Computed values

Task: estimate the rev-vdW-DF2 result for MoO(CH2CHCHCH2) on Mo(110) (remark: this method missed its lab check; close to its periodic image, so may depend on the cell's size).
Answer: E_f (vs. Mo(s), CH4(g), H2O(g), H2(g)) 1.12 eV

Q: What does DD-PBE0 give for one added water molecule (whole or as two hydroxyls) in amorphous In-Zn oxide (In:Zn = 1:1) (at a site beside a void where it rests at charge 0 as two hydroxyls, with O bonded to In at 2.12 Å, Zn at 2.16 Å, Zn at 2.29 Å, and O bonded to Zn at 2.04 Å, In at 2.29 Å, In at 2.33 Å, Fermi level at the conduction band minimum, against water vapour) (remark: a learned potential made the glass; not checked against measurements, and a related check on crystals missed; without dispersion; one site in one model; includes a lasting rearrangement of the glass)?
A: The defect formation energy, q = 0 is -0.61 eV.

Task: estimate the DFT (r2SCAN) result for F interstitial in an amorphous In-Ga mixed oxide (In:Ga = 1:2 by moles of metal) (at a site where it rests at charge -1 as a fluoride ion, with F bonded to Ga at 1.87 Å, Fermi level at the conduction band minimum, against ½F2) (remark: a learned potential made the glass; not checked against measurements; one site in one model).
Answer: defect formation energy, q = -1 -3.24 eV

Q: What does optB88-vdW//rev-vdW-DF2 give for CH3N(CH3)NH adsorbed on N-terminated ε-TaN(10-11) (remark: the same calculation in rev-vdW-DF2 missed its lab check)?
A: The reaction energy to form it from the gases CH4, NH3 and H2 is 0.75 eV.

Q: What does optB88-vdW//rev-vdW-DF2 give for cyclo[CH(O)CH2CHCHCHCH] adsorbed on Rh(111) (remark: the same calculation in rev-vdW-DF2 missed its lab check)?
A: The reaction energy to form it from the gases H2O, CH4 and H2 is 5.18 eV.

Q: What does optB88-vdW//rev-vdW-DF2 give for CH3CHC(C)O on Ru(10-15) (remark: the same calculation in rev-vdW-DF2 missed its lab check)?
A: The reaction energy to form it from the gases CH4, H2O and H2 is 2.47 eV.

Q: What does optB88-vdW//rev-vdW-DF2 give for cyclo[CCHCHCHCHCH]/C54-TiSi2(111), Si-terminated (remark: the same calculation in rev-vdW-DF2 missed its lab check)?
A: The formation energy with CH4(g) and H2(g) as reference states is 6.03 eV.

Q: What does rev-vdW-DF2 give for CHC(C)OH on Cu(111) (remark: this method missed its lab check)?
A: The reaction energy to form it from the gases CH4, H2O and H2 is 6.03 eV.

Q: What does RPBE//rev-vdW-DF2 give for EtCp adsorbed on Si-terminated CoSi2(111) (remark: the same calculation in rev-vdW-DF2 missed its lab check)?
A: The formation energy with CH4(g) and H2(g) as reference states is 8.43 eV.

Task: estimate the rev-vdW-DF2 result for NH2 adsorbed on Si-terminated tetragonal MoSi2(112) precovered with 16.9 Si per nm² (1.24 nm² cell) (remark: this method missed its lab check on clean surfaces; the surface itself rearranges; the layer rearranges into a lower form than its reference; the layer has a lower arrangement that the search missed).
Answer: formation energy with NH3(g) and H2(g) as reference states -1.03 eV and coverage-induced change in adsorption energy from the clean surface (positive if weaker) -0.03 eV

Task: estimate the r²SCAN+rVV10//rev-vdW-DF2 result for CH3CCH2 adsorbed on Al/Ir-terminated IrAl(110) (remark: the same calculation in rev-vdW-DF2 missed its lab check).
Answer: formation energy with CH4(g) and H2(g) as reference states 2.50 eV

Task: estimate the optB88-vdW//rev-vdW-DF2 result for SiHI2 on the Ru/Si-terminated CsCl-type RuSi(110) surface (remark: the same calculation in rev-vdW-DF2 missed its lab check).
Answer: reaction energy to form it from the gases HI, SiH4 and H2 -3.44 eV

Q: What does r²SCAN+rVV10//rev-vdW-DF2 give for the Ru(CH3C(CH2)CH3)Cl3 surface species on the Al-terminated (100) facet of RuAl (remark: the same calculation in rev-vdW-DF2 missed its lab check)?
A: The E_f (vs. Ru(s), CH4(g), HCl(g), H2(g)) is -1.30 eV.

Task: estimate the rev-vdW-DF2 result for single-atom H adsorbate on the mixed Hf+N termination of HfN(100) (remark: this method missed its lab check; the program warned about an electronic state).
Answer: formation energy E_f with respect to gaseous H2 -0.36 eV

Task: estimate the HSE06 (relaxed in HSE06) result for Cl_i in amorphous InGaZnO4 with a low mass density of 5.24 g/cm³ (where at charge -1 it settles as chloride, Cl forming a 2.47 Å bond to Zn and a 2.68 Å bond to In, Fermi level at the bottom of the conduction band, ½Cl2 as the reference state) (remark: a learned potential made the glass; not checked against measurements; one site in one model).
Answer: defect formation energy, q = -1 -1.32 eV

Task: estimate the RPBE result for the Al adatom on fcc Al(111) (bulk-truncated surface, enlarged supercell with 150 sites) (remark: not checked against measurements).
Answer: formation energy E_f, bulk reference 0.77 eV

Task: estimate the hybrid DFT (HSE06) result for F at an interstitial site in amorphous In-Ga-Zn oxide (In:Ga:Zn = 1:3:2 at. ratio) (mean over 6 sites with 1 Ga + 1 Zn around the defect's anion, Fermi level at the conduction band minimum, against ½F2) (remark: a learned potential made the glass; not checked against measurements).
Answer: defect formation energy, q = -1 -3.39 eV

Task: estimate the DD-PBE0 result for one added water molecule (whole or as two hydroxyls) in amorphous In-Ga-Zn oxide (In:Ga:Zn = 2:1:1) (at a site beside a void where it rests at charge 0 as two hydroxyls, with O bonded to Zn at 2.07 Å, In at 2.16 Å, In at 2.55 Å, and O bonded to Zn at 1.99 Å, In at 2.10 Å, Fermi level at the conduction band minimum, against water vapour) (remark: a learned potential made the glass; not checked against measurements, and a related check on crystals missed; without dispersion; one site in one model; includes a lasting rearrangement of the glass).
Answer: defect formation energy, q = 0 -1.04 eV

Q: What does optB88-vdW//rev-vdW-DF2 give for CH2CHCH on Ir(211) (remark: the same calculation in rev-vdW-DF2 missed its lab check)?
A: The formation energy with CH4(g) and H2(g) as reference states is 1.52 eV.

Q: What does hybrid DFT (HSE06) give for oxygen vacancy (V_O) in the vicinity of the Al2O3/Al0.25Ga0.75N(0001) interface (interface 2, Al0.25Ga0.75N (000-1) (N face)/amorphous Al2O3, d = 3.9 Å into the Al2O3, site bonded to 4 Al atoms, Fermi level at the VBM of Al0.25Ga0.75N, against O2 molecules) (remark: one site in one model; a lower structure may be missing; not checked against measurements)?
A: The formation energy (q = +2) is -1.13 eV.

Q: What does r²SCAN+rVV10//rev-vdW-DF2 give for MoO(NH)(OH)Cl2 adsorbed on Mo/N-terminated β-Mo2N(001) (remark: the same calculation in rev-vdW-DF2 missed its lab check)?
A: The E_form (ref. Mo(s), HCl(g), NH3(g), H2O(g), H2(g)) is -6.36 eV.

Task: estimate the hybrid DFT (HSE06) result for a Si vacancy near the interface of SiO2 on Si(001) under 1.5% biaxial tension (on the Si side, 7.6 Å from interface 1, site with 4 Si nearest neighbors, Fermi level at the Si valence band maximum, Si reservoir) (remark: one site in one model; the defect moves or rebonds away from this site; not checked against measurements).
Answer: formation energy (q = -2) 5.60 eV

Task: estimate the rev-vdW-DF2 result for CH3C(CH2)CH2 adsorbed on Al-terminated Al3Ta(110) (remark: this method missed its lab check).
Answer: formation energy with CH4(g) and H2(g) as reference states 2.62 eV

Task: estimate the DFT (r2SCAN) result for interstitial O2 in a-InGaZnO with In:Ga:Zn = 3:1:1 (EF at the conduction band minimum, O2 gas reservoir, average for sites adjoining voids) (remark: a learned potential made the glass; not checked against measurements, and a related check on crystals missed; without dispersion).
Answer: defect formation energy, q = 0 0.53 eV, defect formation energy, q = -1 0.38 eV and defect formation energy, q = -2 0.42 eV

Q: What does DFT (r2SCAN) give for O vacancy near the amorphous SiO2/amorphous InGaZnO4 interface (2-coordinated site (all Si) in a-SiO2, 3.0 Å away from interface 2, EF at the top of the a-InGaZnO4 valence band, μ set by molecular O2) (remark: one site in one model; not converged with the cell's size; not checked against measurements)?
A: The formation energy (q = +2) is -0.31 eV.

Task: estimate the optB88-vdW//rev-vdW-DF2 result for Al(N(CH3)2)(acac) adsorbed on Al/Rh-terminated RhAl(110) (acac: acetylacetonate) (remark: the same calculation in rev-vdW-DF2 missed its lab check).
Answer: E_form (ref. Al(s), CH4(g), H2O(g), NH3(g), H2(g)) 2.28 eV

Q: What does RPBE//rev-vdW-DF2 give for Ti(CH3NCH2)(N(CH3)2)3 adsorbed on Al-terminated Al3Ti(110) (remark: the same calculation in rev-vdW-DF2 missed its lab check)?
A: The E_f (vs. Ti(s), CH4(g), NH3(g), H2(g)) is 8.66 eV.

Task: estimate the rev-vdW-DF2 result for adsorbed CH3CO on Ni/Si-terminated NiSi(111) (remark: this method missed its lab check).
Answer: reaction energy to form it from the gases CH4, H2O and H2 1.01 eV

Q: What does r²SCAN+rVV10//rev-vdW-DF2 give for Zn(dmap) adsorbed on Ni(111) (dmap: 1-dimethylamino-2-propoxide) (remark: the same calculation in rev-vdW-DF2 missed its lab check)?
A: The E_form (ref. Zn(s), CH4(g), H2O(g), NH3(g), H2(g)) is 2.99 eV.

Q: What does rev-vdW-DF2 give for Ti(N(CH3)2)(NH)* on N–Ti-terminated TiN(100) (remark: this method missed its lab check)?
A: The E_f (vs. Ti(s), CH4(g), NH3(g), H2(g)) is 0.39 eV.

Q: What does r²SCAN+rVV10//rev-vdW-DF2 give for Ti/TiSi(210) (adatom, Si-terminated surface, b < c < a) (remark: the same calculation in rev-vdW-DF2 missed its lab check)?
A: The formation energy, Ti(s) reference is 0.99 eV.

Q: What does RPBE//rev-vdW-DF2 give for CH3CH2CH2CH2 adsorbed on θ-CuAl2(001) with Al termination (remark: the same calculation in rev-vdW-DF2 missed its lab check)?
A: The formation energy with CH4(g) and H2(g) as reference states is 3.04 eV.